DFT results

tetragonal chromium disilicide in I4/mmm, Re(Cr), 1 in 9 by PBEsol => energy of substitution 0.23 eV
orthorhombic NaIO2F2 in Cmcm, Hg(Na), 1 in 4 by SevenNet-0 (machine-learned potential) => energy of substitution 3.36 eV
C16 Zr2Rh, Pd(Rh), 1 in 8 by PBEsol => energy of substitution 0.22 eV
TiTaAl4 in Amm2, Zn substituting for Al (site 2 of 4), 1 in 24 by PBEsol => energy of substitution 0.07 eV
triclinic ordered Ta0.5Nb0.5WS4 in P1, Mo(W) (site 2 of 2), 1 in 4 by PBE+D3(BJ) => energy of substitution -0.17 eV
rhombohedral ordered MoS1.5Se0.5 in R3m, Ga(Mo) (next to 6 S), 1 in 8 by MACE-MPA-0 (machine-learned potential) (remark: doubtful: it includes the strain energy of another functional's geometry) => energy of substitution 3.18 eV
HgZnSeTe in R3m, In substituting for Zn, 1 in 7 by PW91 (remark: doubtful: it includes the strain energy of another functional's geometry) => energy of substitution 0.18 eV
orthorhombic antimony selenoiodide in Pnma, P(Se), 1 in 8 by PET-OMat-S (machine-learned potential) (remark: doubtful: it includes the strain energy of another functional's geometry) => energy of substitution 1.24 eV
Zr3Nb2Ga3 in P63/mcm, Zn substituting for Ga, 1 in 12 by MACE-MPA-0 (machine-learned potential) => energy of substitution 1.03 eV
rhombohedral ordered GaP0.25As0.75 in R3m, Ge(Ga) (site 4 of 4), under -0.5% of biaxial strain in the (0001) plane ({111} on the underlying cubic axes), 1 in 16 by PBE (remark: doubtful) => energy of substitution 1.20 eV
monoclinic Hf5VC2N4 in Cm, Ta(Hf) (site 3 of 5), 1 in 15 by r2SCAN (remark: doubtful: it includes the strain energy of another functional's geometry) => energy of substitution 2.30 eV
tetragonal ordered ZnTe0.5Se0.5 in P-4m2, As(Se), 1 in 8 by PBE (remark: doubtful: it includes the strain energy of another functional's geometry) => energy of substitution 1.66 eV